RPBE-D3//r2SCAN+rVV10 run on HF adsorbed on Si(100)-(2×1), with one OH and one H on each dimer, and every OH on the same side of the row, coverage 0.85 per nm², intact (remark: not checked against measurements) finished: E_ads (negative for stable adsorption) = -0.61 eV
hybrid DFT (HSE06) run on interstitial H in amorphous In-Ga-Zn-O with an In:Ga:Zn atomic ratio of 1:3:2, 168-atom cell, configuration 8, Fermi energy at the conduction band edge, ½H₂ reference (remark: a learned potential made the glass; the activation energy is too high, to judge by measurements) finished: sum of the lowest formation energy and the long-range migration barrier, charge +1 = 0.54 eV
r2SCAN on r2SCAN+rVV10 geometries run on Ru(0001) with a quarter monolayer of atomic oxygen adsorbed at hcp hollows in a (2×2) arrangement, intact adsorbed Zr(NMe2)4, adsorbate coverage of 0.99 per nm² finished: work function of the adsorbate-covered surface = 3.85 eV
ωB97M-V//ωB97X-D3(BJ) run on gaseous TaO(OMe), name: methoxooxotantalum (remark: spin-contaminated) finished: lowest-energy spin multiplicity = 1
harmonic transition-state theory on optB88-vdW//rev-vdW-DF2 run on CH₃CH* fragmentation step giving CH₃* + CH* on an Mo(111) slab (remark: the same calculation in rev-vdW-DF2 missed its lab check on barriers) finished: base-10 logarithm of the forward reaction rate constant in s⁻¹ at 200 °C = 4.0, base-10 logarithm of the forward reaction rate constant in s⁻¹ at 300 °C = 5.5, base-10 logarithm of the forward reaction rate constant in s⁻¹ at 400 °C = 6.5, lg(k_rev/s⁻¹) at 300 °C, site-normalised, unit coverages = 0.8
DFT (r2SCAN) run on amorphous InGaZnO4, O atom (neighbours Ga at 1.95 Å (which has 4 O), Zn at 2.11 Å (4 O), Zn at 2.17 Å (5 O), In at 2.20 Å (5 O); 2.24 Å from the defect) at an O vacancy (charge +2; the missing O was bonded to 1 In, 1 Ga and 2 Zn; nearest metals Zn at 1.9 Å, Ga at 2.4 Å, Zn at 2.5 Å, In at 2.6 Å and Ga at 3.4 Å) (remark: not checked against measurements; a learned potential made the glass; includes a lasting rearrangement of the glass; without the cell's charged background, about 0.2 eV higher per unit of positive charge; with the core hole its sign may differ) finished: initial-state contribution to the O 1s binding energy shift from the average over O atoms in the defect-free film = 0.87 eV, initial-state O 1s core-level shift (CLS) from the same atom's binding energy in the pristine structure = 0.67 eV
transition-state theory on ωB97M-V//r2SCAN+rVV10 run on amorphous HfO₂ with 6.7×10¹⁴ OH/cm², reaction [C4H9O3P]H* + Hf(OtBu)4 → [C4H9O3P]Hf(OtBu)3* + tBuOH (Hf(OtBu)4 = tetrakis(tert-butoxo)hafnium) at a full inhibitor layer of butylphosphonic acid (bound by BuPO3H2 + OH* → PC4H10O3* + H2O; 3.3 per nm²), less one molecule per cell,, surface cell area 1.19 nm², p = 10 Pa (remark: not checked against measurements; crowded by its periodic images; one patch of a glass that a learned potential made; with estimated vibrations) finished: Arrhenius activation energy at 250 °C, relative to the adsorbed state = 0.75 eV, lg(k/s⁻¹) for the reaction starting from the adsorbed state, 250 °C = 3.5
transition-state theory on optB88-vdW//r2SCAN+rVV10 run on bare W(110), reaction MoCl5 → MoCl4* + Cl* at a full inhibitor layer of N,N-dimethylaniline (bound by PhNMe2 → C8H10N* + ½ H2; 2.0 per nm²), less one molecule per cell,, 1.48 nm² cell, gas at 10 Pa (remark: not checked against measurements; the product can fall back, so it assumes a further step that takes 1 s; with estimated vibrations) finished: log10 of the net rate per site in s⁻¹ at 250 °C, ignoring competing reactions = -0.9, log10 of the net rate per site in s⁻¹ at 400 °C, ignoring competing reactions = -0.5, log10 of the net rate per site in s⁻¹ at 550 °C, ignoring competing reactions = -0.2